Task: estimate the HSE06 result for N on O's site in amorphous In-Ga-Zn oxide (In:Ga:Zn = 1:2:1) (remark: a learned potential made the glass; not checked against measurements, and a related check on crystals missed; the sites that gave a value needn't be typical).
Answer: standard deviation over sites of the reaction energy for filling the O vacancy from ½N₂ (charge 0 when empty, -1 when filled, Fermi level at the CBM) 0.35 eV and standard deviation over sites of the reaction energy for filling the O vacancy from ½N₂ (charge +2 when empty, -1 when filled, Fermi level at the CBM) 0.59 eV

Task: estimate the HSE06 (relaxed in HSE06) result for the O-site F dopant in amorphous InGaZnO (In/Ga/Zn = 3/1/1) (remark: a learned potential made the glass; not checked against measurements; the sites that gave a value needn't be typical).
Answer: standard deviation over sites of the reaction energy for filling the O vacancy from ½F₂ (charge 0 when empty, +1 when filled, Fermi level at the CBM) 0.54 eV and standard deviation over sites of the reaction energy for filling the O vacancy from ½F₂ (charge +2 when empty, +1 when filled, Fermi level at the CBM) 0.53 eV

Task: estimate the DD-PBE0 result for the O-site F dopant in amorphous InGaZnO (In/Ga/Zn = 2/1/3) (remark: a learned potential made the glass; not checked against measurements; the sites that gave a value needn't be typical).
Answer: standard deviation over sites of the reaction energy for filling the O vacancy from ½F₂ (charge +2 when empty, +1 when filled, Fermi level at the CBM) 0.45 eV

Task: estimate the HSE06 (relaxed in HSE06) result for the F dopant at the O site of amorphous Ga-Zn-O with cation ratio Ga:Zn = 1:5 (remark: a learned potential made the glass; not checked against measurements).
Answer: standard deviation over sites of the reaction energy for filling the O vacancy from ½F₂ (charge 0 when empty, +1 when filled, Fermi level at the CBM) 0.21 eV and standard deviation over sites of the reaction energy for filling the O vacancy from ½F₂ (charge +2 when empty, +1 when filled, Fermi level at the CBM) 0.51 eV